First-principles data

tetragonal Ag5CuCl8 in I-4
functional: r2SCAN+U+rVV10
states at the Fermi level per eV per atom of its element (Ag 4d): 0.60
states at the Fermi level per eV per atom of its element (Cu 3d): 0.32
states at the Fermi level per eV per atom of its element (Cl 3p): 0.46

monoclinic La5Ga2Ge5 in C2/m
functional: r2SCAN
states at the Fermi level per eV per atom of its element (La 5d): 0.61
states at the Fermi level per eV per atom of its element (La 4f): 0.075
states at the Fermi level per eV per atom of its element (Ga 4s): 0.044
states at the Fermi level per eV per atom of its element (Ga 4p): 0.23
states at the Fermi level per eV per atom of its element (Ge 4s): 0.034
states at the Fermi level per eV per atom of its element (Ge 4p): 0.23

monoclinic AuBiSb2 in C2/m
functional: r2SCAN+rVV10
states at the Fermi level per eV per atom of its element (Au 5d): 0.11
states at the Fermi level per eV per atom of its element (Bi 6s): 0.019
states at the Fermi level per eV per atom of its element (Bi 6p): 0.77
states at the Fermi level per eV per atom of its element (Sb 5s): 0.042
states at the Fermi level per eV per atom of its element (Sb 5p): 0.24

rhombohedral ScMg8Au6 in R-3
functional: r2SCAN
states at the Fermi level per eV per atom of its element (Sc 3d): 0.90
states at the Fermi level per eV per atom of its element (Au 5d): 0.032

Sr2VS4 in Pnma
functional: r2SCAN
states at the Fermi level per eV per atom of its element (Sr 4d): 0.043
states at the Fermi level per eV per atom of its element (V 3d): 1.15
states at the Fermi level per eV per atom of its element (S 3p): 0.11

orthorhombic La6Co2Ge in Immm
functional: r2SCAN
states at the Fermi level per eV per atom of its element (La 5d): 0.44
states at the Fermi level per eV per atom of its element (La 4f): 0.051
states at the Fermi level per eV per atom of its element (Co 3d): 0.24
states at the Fermi level per eV per atom of its element (Ge 4s): 0.016
states at the Fermi level per eV per atom of its element (Ge 4p): 0.18

rhombohedral LaCuGaAl in R3m
functional: r2SCAN
states at the Fermi level per eV per atom of its element (La 5d): 0.83
states at the Fermi level per eV per atom of its element (La 4f): 0.11
states at the Fermi level per eV per atom of its element (Cu 3d): 0.12
states at the Fermi level per eV per atom of its element (Ga 4s): 0.047
states at the Fermi level per eV per atom of its element (Ga 4p): 0.43
states at the Fermi level per eV per atom of its element (Al 3p): 0.44

Ni2Pt5Ge in Pbam
functional: r2SCAN
states at the Fermi level per eV per atom of its element (Ni 3d): 0.67
states at the Fermi level per eV per atom of its element (Pt 5d): 0.30
states at the Fermi level per eV per atom of its element (Ge 4s): 0.039
states at the Fermi level per eV per atom of its element (Ge 4p): 0.14

trigonal Zr4Al2CN in P-3m1
functional: r2SCAN
states at the Fermi level per eV per atom of its element (Zr 4d): 0.68
states at the Fermi level per eV per atom of its element (Al 3p): 0.18
states at the Fermi level per eV per atom of its element (C 2p): 0.046
states at the Fermi level per eV per atom of its element (N 2p): 0.034

La2PdAl3 in P63/mmc
functional: r2SCAN
states at the Fermi level per eV per atom of its element (La 5d): 0.86
states at the Fermi level per eV per atom of its element (La 4f): 0.082
states at the Fermi level per eV per atom of its element (Pd 4d): 0.22
states at the Fermi level per eV per atom of its element (Al 3p): 0.30

trigonal V5S6 in P-31c
functional: r2SCAN
states at the Fermi level per eV per atom of its element (V 3d): 0.37
states at the Fermi level per eV per atom of its element (S 3p): 0.058

monoclinic TaNi2Pt8 in C2/m
functional: r2SCAN
states at the Fermi level per eV per atom of its element (Ta 5d): 0.62
states at the Fermi level per eV per atom of its element (Ni 3d): 1.31
states at the Fermi level per eV per atom of its element (Pt 5d): 0.73